Calculated properties

## otherwise clean 1 ML Ge/Si(001)-(2×1), reaction SiH2Cl* → SiHCl* + H* (decomposition of an adsorbed fragment; the group's H moves to a surface Ge atom that is three or more bonds from its site, and its Si atom bonds to a surface Ge atom that is three or more bonds from its site) at the two atoms of one dimer (Ge-SiH2Cl and Ge-Cl), 2.36 nm² simulation cell
HSE06-D3(BJ)//r2SCAN+rVV10 results
remark: not checked against measurements
reaction energy into the product at the optimal site identified: -0.25 eV

## Sb_Si at the Σ3 (111)[1-10] STGB in fluorite-structured NiSi2, solute concentration at the boundary of 1 atom/0.88 nm²
RPBE results
remark: not checked against measurements
solute-induced change in the work of separation per solute atom in the Rice-Wang model, lowest-energy site on either fracture surface (negative = embrittling): -0.53 eV

## AlN glass, one Kr atom
transition-state theory on PBE0-D3(BJ) on r2SCAN+rVV10 geometries results
remark: not checked against measurements; a learned potential made the glass; uncertain by an order of magnitude or more; a real film may be far more permeable; in some cells a lower path may be missing, or the gas only turns or shifts at the saddle
log₁₀[P/(mol m⁻¹ s⁻¹ Pa⁻¹)] for the dilute gas at 25 °C, 5-cell median: -158.6
log₁₀[P/(mol m⁻¹ s⁻¹ Pa⁻¹)] for the dilute gas at 200 °C, 5-cell median: -105.4
log₁₀[P/(mol m⁻¹ s⁻¹ Pa⁻¹)] for the dilute gas at 400 °C, 5-cell median: -78.4

## amorphous In-Zn oxide (In:Zn = 1:1), O atom (bonded to 2 In and 1 Zn; 2.66 Å from the defect) at interstitial H (charge -1; as a hydroxyl; nearest metals In at 2.6 Å, In at 2.6 Å, Zn at 2.7 Å, In at 2.7 Å and Zn at 2.7 Å)
r²SCAN results
remark: such values missed their lab check; a learned potential made the glass; the structure isn't a minimum in HSE06; it may ionize in a larger cell; metals trap two of the electrons, and in HSE06 such forms are almost never as stable as charge +1; includes a lasting rearrangement of the glass; the sign means little, as η is near 1
¹⁷O quadrupole coupling C_Q (eQV_zz/h): 4.60 MHz
asymmetry ηQ of the quadrupole coupling tensor: 0.91

## otherwise H-covered Si(001)-2×1 under −3.0% in-plane strain, reaction Cl* + H* → HCl(g) (recombinative desorption) with one atom from each of two neighbouring top atoms that aren't dimerised (SiH-Cl and SiH-H), 2.22 nm² simulation cell
transition-state theory on rev-vdW-DF2//r2SCAN+rVV10 results
remark: r2SCAN+rVV10 missed its lab check on barriers; a lower path may exist
log10 k (k in s⁻¹) at 400 °C: -0.8
log10 k (k in s⁻¹) at 600 °C: 2.4
log10 k (k in s⁻¹) at 800 °C: 4.4
log10 k (k in s⁻¹) at 1000 °C: 5.8

## surface reaction SiCl2I2_ads → SiClI2_ads + Cl_ads on tetragonal MoSi2(110) terminated by both Mo and Si atoms
r2SCAN+rVV10//rev-vdW-DF2 results
remark: not checked against measurements
reaction energy with each species adsorbed separately: -0.75 eV

## YAgPb (P-62m), r2SCAN lattice parameters and atomic positions
HSE06 + Boltzmann transport with a constant relaxation time results
remark: the same calculation in r2SCAN missed its lab check on Hall coefficients for a constant mean free path; so anisotropic that a polycrystal's value can lie far from the mean
295 K ordinary Hall coeff. (low field, B along a, − for electrons, + for holes): -64.7 ×10⁻¹⁰ m³/C
normal Hall coefficient at 295 K in a weak magnetic field parallel to c (negative for n-type conduction): 229 ×10⁻¹⁰ m³/C
ordinary RH at 295 K (low-field limit, directional average, negative if electron-like): 33.1 ×10⁻¹⁰ m³/C

## α-quartz silicon dioxide (P3_221), Si-site C next to Si-site C, charge +1, spin 1/2, about C1 symmetry, nucleus: Si with 4 O at 1.61 Å, 3.53 Å from the atom with the most spin
HSE06 results
remark: the isotropic part lacks core polarization
A_iso(²⁹Si): 1.30 MHz
silicon-29 dipolar hyperfine coupling constant (A∥ − A_iso)/2: -0.43 MHz

## reaction Co(EtCp)2* → Co(cyclo[C(CHCH3)CHCHCHCH])(EtCp)* + H* on Si-terminated CoSi2(111)
rev-vdW-DF2 results
remark: this method puts whole depositions too far uphill
reaction energy with each species adsorbed separately: 0.01 eV

## amorphous In-Ga-Zn oxide (In:Ga:Zn = 3:1:1), In atom (with a share of the trapped electrons; neighbours O at 2.13, 2.18 and 2.34 Å; nearest metal Zn at 2.61 Å; 2.87 Å from the defect) at interstitial H (charge -1; as a hydroxyl; nearest metals In at 2.7 Å, In at 2.8 Å, In at 2.9 Å, Ga at 2.9 Å and Zn at 3.1 Å)
r²SCAN results
remark: such values missed their lab check, which had only other elements; a learned potential made the glass; it may ionize in a larger cell; metals trap two of the electrons, and in HSE06 such forms are almost never as stable as charge +1; includes a lasting rearrangement of the glass
¹¹⁵In nuclear quadrupole coupling constant (C_Q): 273 MHz
asymmetry ηQ of the quadrupole coupling tensor: 0.71

## the transition state in the aqueous cleavage of the Si-Si bond of Si(SiH3)(OH)2-SiH3 (a cluster model of silicon) by HCl, 3 further explicit waters, etchant at 1 mol/L, its parts already together, direct path with no adduct; at this point: Si-Cl forms, Si-Si breaks and 3 H transfers
ωB97M-V/SMD//B3LYP-D4 results
Wiberg bond order between the central Si and the leaving Si: 0.10
q_IAO(central Si): 1.29 e
leaving-silicon IAO charge: -0.28 e
WBI(Si–Cl, forming): 0.84

## ScAu4 (I4/m), r2SCAN lattice parameters and atomic positions
HSE06 results
⟨vF⟩: 8.88 ×10⁵ m/s

## hafnium mononitride (Fm-3m), Ni diffusion by exchange with a vacancy, at a N lattice site with a paired N vacancy, rich limits bounded by the pure elements or by spontaneously forming vacancies, no competing compounds included
PBEsol on r2SCAN geometries results
remark: the same calculation in r2SCAN missed its lab check; diffusion in real samples may be far faster
Ea for diffusion, equilibrium cv, Hf-rich: 2.96 eV
Ea for diffusion, equilibrium cv, N-rich: 4.85 eV

## bixbyite indium(III) oxide (Ia-3), In-site Ni, charge 0, spin 1/2, on the In site with 6 O at a mean 2.18 Å, about Ci symmetry, nucleus: Ni with 6 O at 1.96 to 2.18 Å, part of the defect and with the most spin
r2SCAN on HSE06 geometries results
remark: transition-metal guests' couplings missed their lab check; much of the isotropic part may be the PAW potential's error; the orbital term is left out, and may be large
Fermi contact term for ⁶¹Ni: 35.0 MHz

## tantalum metal (Im-3m), relaxed shear on the (112) plane in the [-1-11] direction at a fixed hydrostatic pressure of −2 GPa, stress and strain measured from equilibrium at that pressure
r²SCAN results
true shear stress τ at γ = 1.4%: 0.75 GPa
true shear stress τ at γ = 3.5%: 1.91 GPa
true shear stress τ at γ = 7%: 3.76 GPa
true shear stress τ at γ = 10.5%: 5.09 GPa
true shear stress τ at γ = 14%: 5.61 GPa

## parallel H-MoTe2 bilayer switching from AbA BcB to AbA CaC stacking by interlayer sliding, biaxially strained by -2%, stacking written from the bottom layer up, anion sites capitalized
optB86b-vdW results
remark: not checked against measurements
a (fixed at the monolayer value for the given strain): 3.448 Å
change in the electrostatic potential rise from the vacuum below to the vacuum above: 90.7 mV
switchable 2D polarization (half the absolute change in out-of-plane dipole moment per unit area): 0.402 pC/m
single-layer 2D elastic constant C11: 104.8 N/m
single-layer 2D elastic constant C12: 21.7 N/m